First-principles data

La3BiS2 [P-3m1], (11-20) surface, 6.4 Å film; vdW-DF-C09; density of states within about 0.2 eV of the Fermi level: 0.444 states/eV per atom
GaOs2Co2 [No. 8]; PBEsol; density of states within about 0.4 eV of the Fermi level: 1.114 states/eV per atom; energy of mixing from Os4Ga and Co4Ga in the I4/m structure: -11.14 meV/atom
SrPdIn4 [Cmcm]; PBEsol; bulk modulus: 58 GPa
Cu2Al3 [P-3m1], Si substituting for Al (6-fold site), 1 in 18; PBEsol; substitution energy: 0.77 eV
ScMgS2(11-20) [No. 166], 5.4 Å thick film; r2SCAN; mean distance to the nearest neighbour: 2.545 Å; distance between the film's outermost nuclei: 3.684 Å; shortest distance between two atoms: 2.480 Å
Hg2MgTe3 [No. 156], Se replacing Te (SeTe) (site 3 of 6), substitution level 1/18; HSEsol; theoretical widest gap near the Fermi level: 0.320 eV; theoretical gap between filled and empty levels: 0.320 eV
Sr2CdGe2OS6 [P-421m]; PBEsol; electron effective mass: 0.25 electron masses
YCaS2, (110)-oriented slab, thickness ≈ 11 Å, indexed as {100} in the underlying cubic cell, Sr substituted for the outermost Ca; AM05; density of states within about 0.2 eV of the Fermi level: 0.279 states/eV per atom
Ca3Cu2Al7 [C2/m]; HSE06; density of states within about 0.4 eV of the Fermi level: 0.319 states/eV per atom
PdIr2Y4 [No. 12]; HISS; theoretical band gap: 0.00 eV
Ag5Pd2(001) [No. 15], 3.7 Å thick film; PBEsol; density of states within about 0.2 eV of the Fermi level: 0.445 states/eV per atom
MoTi2Ge2(101) [No. 127], 12.3 Å thick film; HSE06; density of states within about 0.2 eV of the Fermi level: 0.408 states/eV per atom
Sn3CuPd12 [No. 123], Bi replacing Sn (BiSn) (site 1 of 2), substitution level 1/6; r2SCAN; lattice constant a: 4.003 Å; lattice constant c: 15.69 Å; mean distance from the doped site to its 12 nearest neighbours: 2.865 Å; change in volume per atom: 0.923 %
AgMoFr2Br6 [No. 225], Rb replacing Fr (RbFr), substitution level 1/8; HSE06 (remark: doubtful: it includes the strain energy of another functional's geometry); substitution energy: 0.06 eV
VTiC2, (11-20)-oriented slab, ~7 Å thick, indexed on the ordered crystal's axes, outermost V replaced by Cr; r2SCAN; magnetic moment: 0.27 μB per atom
AlGa6P5As2 [No. 8], neutral As-site vacancy (VAs) (site 2 of 2), 42-atom simulation cell; HSE12; theoretical widest gap near the Fermi level: 0.961 eV; theoretical gap between filled and empty levels: 0.725 eV; net spin moment of the cell: 1 μB; largest spin moment on one atom: 0.192 μB
B5PAs3Sb(11-20) [No. 160], 3.4 Å thick film; r2SCAN; ionization energy: 5.57 eV
SiTe2, neutral Si vacancy in a sheet, 24-atom cell; PBEsol+D3(BJ); ionization energy: 5.00 eV
6R-TaSe2 [No. 160]; LDA; density of states within about 0.4 eV of the Fermi level: 0.554 states/eV per atom
Ru5Nb2Ti3(110) [No. 10], 5.6 Å thick film; r2SCAN; mean distance to the nearest neighbour: 2.491 Å; distance between the film's outermost nuclei: 4.638 Å; shortest distance between two atoms: 2.452 Å
Pt4Pd5Zn [Pmmm], (110) surface, 9.0 Å film; r2SCAN; surface energy: 1.56 J/m²
Zn3Hg2Se4Te(010) [No. 44], 4.2 Å thick film; GAM (remark: doubtful: it includes the strain energy of another functional's geometry); surface energy: 0.11 J/m²
Mo3Nb2Ta [No. 10]; r2SCAN; density of states within about 0.4 eV of the Fermi level: 0.703 states/eV per atom
Al4Pt2Co(10-11) [No. 166], 10.7 Å thick film; PBEsol; work function: 4.17 eV
PtRhMo2 [No. 25], neutral Pt-site vacancy (VPt), 32-atom simulation cell, with respect to the elemental phases; mBEEF (remark: doubtful: it includes the strain energy of another functional's geometry); formation energy: 4.07 eV
Sn2CaTe3(11-20) [No. 164], 4.5 Å thick film; r2SCAN; theoretical band gap: 2.06 eV
Na2PdH6 [Fm-3m]; r2SCAN+rVV10; formation energy: -0.24 eV per atom
Cu2BeI4(101) [No. 121], 5.3 Å thick film; LDA (remark: doubtful: it includes the strain energy of another functional's geometry); surface energy: 0.21 J/m²
SnGeSTe [No. 6]; HSE06; theoretical band gap: 0.84 eV
TiTa2NbC4 [R3m], neutral Nb-on-Ta antisite (site 1 of 2), 32-atom cell; LAK; density of states within about 0.4 eV of the Fermi level: 0.302 states/eV per atom
AlB2-type NbB2 [P6/mmm], In substituting for Nb, 1 in 8; PBEsol; density of states within about 0.4 eV of the Fermi level: 0.345 states/eV per atom
TiNb3Hf2C6 [No. 12]; N12; density of states within about 0.4 eV of the Fermi level: 0.315 states/eV per atom